Task: estimate the hybrid DFT (HSE06) result for LiLuO2 (space group R-3m).
Answer: calculated bandgap energy 6.07 eV

Q: What does DFT (r2SCAN) give for TlCdICl₂ (space group Pnma)?
A: The calculated bandgap energy is 2.90 eV.

Task: estimate the hybrid DFT (HSE06) result for Rh₂Ge₃Se₃ (space group R-3).
Answer: calculated bandgap energy 0.00 eV

Task: estimate the hybrid DFT (HSE06) result for LaTaO₄ (space group I4₁/amd).
Answer: calculated bandgap energy 6.06 eV

Q: What does DD-r2SCANH with spin-orbit coupling give for CsCuSe₄ (space group P2₁)?
A: The calculated bandgap energy is 2.25 eV.

Task: estimate the HSE06+D3 result for chalcopyrite AgInTe₂.
Answer: calculated bandgap energy 1.12 eV
In the lab, it shows a band gap of 0.99 eV (300 K, indirect, absorption).

Q: What does hybrid DFT (HSE06) give for (H₃O)KBeF₄ (space group P3)?
A: The calculated bandgap energy is 8.50 eV.

Task: estimate the r2SCANh result for ScP (space group F-43m).
Answer: calculated bandgap energy 2.48 eV
When ScP (Fm-3m) is measured, the band gap is 1.1 eV (p to d gap).